Within r²SCAN, a (210)-oriented ErPtSi surface in Pnma is found to have a surface energy σ of 1.56 J/m2.

a (010)-oriented Mn3Ga4 surface in C2/m was studied in r²SCAN, where its surface energy σ equals 1.16 J/m2.

Within r²SCAN+rVV10, a (11-23)-oriented boron triiodide surface in P63/m is found to have a surface energy σ of 0.12 J/m2.

a (110)-oriented zincblende gallium arsenide surface in F-43m was studied in r²SCAN, where its surface energy σ equals 0.72 J/m2. Experimentally, it has a surface energy of 0.87 J/m² ((110) face, fracture energy, fracture experiments).